{"compound": "the aqueous oxidation of the Si-Si bond of SiH3-SiH3 (a cluster model of silicon) by Br2", "system": "3 further explicit waters, etchant at 1 mol/L, one-step oxidation", "method": "PBE0-D3(BJ)/SMD//B3LYP-D4", "remark": "this method missed its lab check; the change with temperature is unreliable", "per-bond log10 TST rate (rate in s⁻¹) for 1 M etchant at T = 80 °C": 2.3}
{"compound": "Si–Ge bond oxidation in SiH2(GeH3)-GeH3 (SiGe cluster model) by aqueous H2O2", "system": "1 further explicit water, etchant at 1 mol/L, one-step oxidation", "method": "ωB97M-V/C-PCM//B3LYP-D4", "remark": "this method missed its lab check; the change with temperature is unreliable; ωB97M-V's barriers for Ge and SiGe are far above those from measured etch rates", "per-bond log10 TST rate (rate in s⁻¹) for 1 M etchant at T = 80 °C": -10.4}
{"compound": "cleavage of the Si–N bond by aqueous HF2⁻ in the Si(NH2)3-NHBH2 cluster model of SiBN", "system": "3 further explicit waters, etchant at 1 mol/L, associative path", "method": "ωB97M-V/C-PCM//B3LYP-D4", "remark": "this method missed its lab check; the change with temperature is unreliable; probably overstates the barrier, as another protonated group would leave first; ωB97M-V's Si-N barriers are far below those from measured etch rates", "per-bond log10 TST rate (rate in s⁻¹) for 1 M etchant at T = 80 °C": 0.0}
{"compound": "aqueous cleavage of the Ga-O bond of [Ga(OH)3-OSi(OH)3]⁻ (a cluster model of a silicate of Ga) by H2O2 (keeping its O-O bond)", "system": "3 further explicit waters, etchant at 1 mol/L, a path on which the metal first binds the new group", "method": "r2SCAN-D4/SMD//B3LYP-D4", "remark": "this method missed its lab check; the metal has fewer neighbors than in many solids, so may react far more easily than its film; the metal may hold too few waters; ωB97M-V's barriers on metals are below measured ones; forms with a further bridge, which can be much lower, were left out", "per-bond log10 TST rate (rate in s⁻¹) for 1 M etchant at T = 25 °C": 4.1}
{"compound": "oxidation of the Ge–Si bond in Ge(OSiH3)3-SiH3 (a cluster model of SiGe beneath its native oxide) by HO2⁻ in aqueous solution", "system": "3 further explicit waters, etchant at 1 mol/L, multistep oxidation", "method": "PBE0-D3(BJ)/SMD//B3LYP-D4", "remark": "this method missed its lab check; the change with temperature is unreliable; another path, with a much lower barrier, may be taken instead; ωB97M-V's barriers for Ge and SiGe are far above those from measured etch rates", "per-bond log10 TST rate (rate in s⁻¹) for 1 M etchant at T = 80 °C": 4.8}
{"compound": "the aqueous cleavage of the Ge-Si bond of GeH2(SiH3)-SiH3 (a cluster model of SiGe) by HF", "system": "6 further explicit waters, etchant at 1 mol/L, direct path with no adduct", "method": "LC-ωPBE-D3(BJ)/SMD//B3LYP-D4", "remark": "this method missed its lab check; the change with temperature is unreliable; ωB97M-V's barriers for Ge and SiGe are far above those from measured etch rates", "per-bond log10 TST rate (rate in s⁻¹) for 1 M etchant at T = 80 °C": -15.0}
{"compound": "the aqueous cleavage of the Si-N bond of Si(NH2)(OH)2-NHSiH3 (a cluster model of silicon nitride) by H2F3⁻", "system": "3 further explicit waters, etchant at 1 mol/L, associative path", "method": "r2SCAN-D4/SMD//B3LYP-D4", "remark": "this method missed its lab check; the change with temperature is unreliable; probably overstates the barrier, as another protonated group would leave first; ωB97M-V's Si-N barriers are far below those from measured etch rates", "per-bond log10 TST rate (rate in s⁻¹) for 1 M etchant at T = 80 °C": 8.5}
{"compound": "F⁻-induced Si–Si bond scission in the silicon model cluster Si(SiH3)F2–SiH3 in water", "system": "no further explicit waters, etchant at 1 mol/L, associative path", "method": "PBE0-D3(BJ)/SMD//B3LYP-D4", "remark": "this method missed its lab check; the change with temperature is unreliable; rough, as its top isn't a saddle; with so few waters the barrier may be far off", "per-bond log10 TST rate (rate in s⁻¹) for 1 M etchant at T = 80 °C": 2.0}
{"compound": "Si–Ge bond oxidation in Si(GeH3)2(OH)-GeH3 (SiGe cluster model) by aqueous H2SO5", "system": "3 further explicit waters, etchant at 1 mol/L, its parts already together, multistep oxidation", "method": "PBE0-D3(BJ)/SMD//B3LYP-D4", "remark": "this method missed its lab check; the change with temperature is unreliable; ωB97M-V's barriers for Ge and SiGe are far above those from measured etch rates", "log10 of the Eyring rate constant per bond (s⁻¹) at 80 °C and 1 M preassociated etchant": -0.5, "log10 of the Eyring rate constant per bond (s⁻¹) at 130 °C and 1 M preassociated etchant": 0.1}
{"compound": "H3PO4-promoted hydrolytic Ge-H bond rupture in the GeH2(GeH3)-H germanium cluster in water", "system": "3 further explicit waters, etchant at 1 mol/L, direct path with no adduct", "method": "ωB97M-V/C-PCM//B3LYP-D4", "remark": "this method missed its lab check; the change with temperature is unreliable; ωB97M-V's barriers for Ge and SiGe are far above those from measured etch rates", "per-bond log10 TST rate (rate in s⁻¹) for 1 M etchant at T = 80 °C": -13.8, "per-bond log10 TST rate (rate in s⁻¹) for 1 M etchant at T = 160 °C": -10.5}
{"compound": "cleavage of the Ta–O bond by aqueous HF2⁻ in the TaO(OH)2-OTaO(OH)2 cluster model of Ta2O5", "system": "6 further explicit waters, etchant at 1 mol/L, a path on which the metal first binds the new group", "method": "PBE0-D3(BJ)/SMD//B3LYP-D4", "remark": "this method missed its lab check; the change with temperature is unreliable; rough, as its top isn't a saddle; the metal has fewer neighbors than in many solids, so may react far more easily than its film; the metal may hold too few waters; ωB97M-V's barriers on metals are below measured ones; forms with a further bridge, which can be much lower, were left out", "per-bond log10 TST rate (rate in s⁻¹) for 1 M etchant at T = 80 °C": 4.3}
{"compound": "Si(SiH3)(OH)2-SiH3 + HO2⁻ reaction in water (Si–Si bond oxidation, silicon cluster model)", "system": "6 further explicit waters, etchant at 1 mol/L, multistep oxidation", "method": "LC-ωPBE-D3(BJ)/SMD//B3LYP-D4", "remark": "this method missed its lab check; the change with temperature is unreliable", "per-bond log10 TST rate (rate in s⁻¹) for 1 M etchant at T = 80 °C": 3.7}
{"compound": "2HF-mediated cleavage of the Si–O bond in the SiO_xN_y cluster Si(NH2)3–OSiH3 in aqueous solution", "system": "3 further explicit waters, etchant at 1 mol/L, its parts already together, associative path", "method": "ωB97M-V/C-PCM//B3LYP-D4", "remark": "this method missed its lab check; the change with temperature is unreliable; probably overstates the barrier, as another protonated group would leave first", "log10 of the Eyring rate constant per bond (s⁻¹) at 80 °C and 1 M preassociated etchant": 2.5}
{"compound": "tin-oxo resist model compound Sn(OH)3-OSn(OH)2CH3 undergoing Sn–O cleavage by H3PO4 in aqueous medium", "system": "3 further explicit waters, etchant at 1 mol/L, a path on which the metal first binds the new group", "method": "PBE0-D3(BJ)/SMD//B3LYP-D4", "remark": "this method missed its lab check; the change with temperature is unreliable; rough, as its top isn't a saddle; the metal has fewer neighbors than in many solids, so may react far more easily than its film; the metal may hold too few waters; ωB97M-V's barriers on metals are below measured ones; forms with a further bridge, which can be much lower, were left out", "per-bond log10 TST rate (rate in s⁻¹) for 1 M etchant at T = 80 °C": 7.3, "per-bond log10 TST rate (rate in s⁻¹) for 1 M etchant at T = 160 °C": 8.3}
{"compound": "aqueous Sn-O scission with H2O2 as the etching species (no O-O cleavage, Sn(OH)2F-OSn(OH)3 cluster for SnO2)", "system": "3 further explicit waters, etchant at 1 mol/L, a path on which the metal first binds the new group", "method": "r2SCAN-D4/SMD//B3LYP-D4", "remark": "this method missed its lab check; the change with temperature is unreliable; the metal has fewer neighbors than in many solids, so may react far more easily than its film; the metal may hold too few waters; ωB97M-V's barriers on metals are below measured ones; forms with a further bridge, which can be much lower, were left out", "per-bond log10 TST rate (rate in s⁻¹) for 1 M etchant at T = 80 °C": 5.5}
{"compound": "the aqueous cleavage of the Si-O bond of Si(OH)F2-OSiH3 (a cluster model of SiO2) by F⁻", "system": "4 further explicit waters, etchant at 1 mol/L, associative path", "method": "ωB97M-V/C-PCM//B3LYP-D4", "remark": "this method missed its lab check; the change with temperature is unreliable", "per-bond log10 TST rate (rate in s⁻¹) for 1 M etchant at T = 80 °C": 3.2}
{"compound": "the aqueous cleavage of the Si-H bond of SiH(OH)2-H by HF2⁻", "system": "3 further explicit waters, etchant at 1 mol/L, associative path", "method": "ωB97M-V/C-PCM//B3LYP-D4", "remark": "this method missed its lab check; the change with temperature is unreliable", "per-bond log10 TST rate (rate in s⁻¹) for 1 M etchant at T = 80 °C": 3.7}
{"compound": "aqueous Ta-O scission with HF as the etching species (TaO(OH)2-OTaO(OH)2 cluster for Ta2O5)", "system": "6 further explicit waters, etchant at 1 mol/L, a path on which the metal first binds the new group", "method": "PBE0-D3(BJ)/SMD//B3LYP-D4", "remark": "this method missed its lab check; the change with temperature is unreliable; the metal has fewer neighbors than in many solids, so may react far more easily than its film; the metal may hold too few waters; ωB97M-V's barriers on metals are below measured ones; forms with a further bridge, which can be much lower, were left out", "per-bond log10 TST rate (rate in s⁻¹) for 1 M etchant at T = 80 °C": 4.4}
{"compound": "aqueous In-N scission with HF as the etching species (InF2(H2O)-NHIn(OH)2(H2O) cluster for InN)", "system": "3 further explicit waters, etchant at 1 mol/L, a path on which the metal first binds the new group", "method": "r2SCAN-D4/SMD//B3LYP-D4", "remark": "this method missed its lab check; the change with temperature is unreliable; the metal has fewer neighbors than in many solids, so may react far more easily than its film; the metal may hold too few waters; ωB97M-V's barriers on metals are below measured ones; forms with a further bridge, which can be much lower, were left out", "per-bond log10 TST rate (rate in s⁻¹) for 1 M etchant at T = 80 °C": 2.3}
{"compound": "aqueous cleavage of the Ge-Ge bond of Ge(OH)-Ge at a corner of a ten-atom cage cut from germanium and capped with H, as on a (111) face (a cluster model of germanium) by HF", "system": "3 further explicit waters, etchant at 1 mol/L, associative path", "method": "LC-ωPBE-D3(BJ)/SMD//B3LYP-D4", "remark": "this method missed its lab check; the change with temperature is unreliable; rough, as its top isn't a saddle; ωB97M-V's barriers for Ge and SiGe are far above those from measured etch rates", "per-bond log10 TST rate (rate in s⁻¹) for 1 M etchant at T = 80 °C": -11.6}
{"compound": "the aqueous cleavage of the Zn-O bond of Zn(OH)(H2O)2-OSn(OH)3 (a cluster model of an oxide of In, Ga, Zn or Sn, such as IGZO or ITO) by water", "system": "3 further explicit waters, in pure water, hydrolysis", "method": "ωB97M-V/C-PCM//B3LYP-D4", "remark": "this method missed its lab check; the change with temperature is unreliable; the metal has fewer neighbors than in many solids, so may react far more easily than its film; the metal may hold too few waters; ωB97M-V's barriers on metals are below measured ones; forms with a further bridge, which can be much lower, were left out", "log10 of the per-bond transition state theory rate in s⁻¹ at 80 °C in pure H2O": 7.1, "log10 of the per-bond transition state theory rate in s⁻¹ at 160 °C in pure H2O": 8.3}
{"compound": "splitting of the Si–N linkage of Si(NH2)F2-N(SiH3)2 (a molecular model of silicon nitride) by a pair of HF molecules in aqueous media", "system": "3 further explicit waters, etchant at 1 mol/L, its parts already together, associative path", "method": "LC-ωPBE-D3(BJ)/SMD//B3LYP-D4", "remark": "this method missed its lab check; the change with temperature is unreliable; rough, as its top isn't a saddle; ωB97M-V's Si-N barriers are far below those from measured etch rates", "log10 of the Eyring rate constant per bond (s⁻¹) at 80 °C and 1 M preassociated etchant": 5.5}
{"compound": "aqueous cleavage of the Al-O bond of [Al(OH)3-OSi(OH)3]⁻ (a cluster model of a silicate of Al) by HF with H3O⁺", "system": "3 further explicit waters, etchant at 1 mol/L, its parts already together, a path on which the metal first binds the new group", "method": "ωB97M-V/C-PCM//B3LYP-D4", "remark": "this method missed its lab check; the change with temperature is unreliable; the metal has fewer neighbors than in many solids, so may react far more easily than its film; the metal may hold too few waters; ωB97M-V's barriers on metals are below measured ones; forms with a further bridge, which can be much lower, were left out", "log10 of the Eyring rate constant per bond (s⁻¹) at 80 °C and 1 M preassociated etchant": 5.9}
{"compound": "aqueous cleavage of the Ge-N bond of Ge(OH)3-NHGeH3 (a cluster model of germanium oxynitride) by water", "system": "3 further explicit waters, in pure water, associative path", "method": "PBE0-D3(BJ)/SMD//B3LYP-D4", "remark": "this method missed its lab check; the change with temperature is unreliable", "log10 of the per-bond transition state theory rate in s⁻¹ at 80 °C in pure H2O": 4.0, "log10 of the per-bond transition state theory rate in s⁻¹ at 160 °C in pure H2O": 3.9}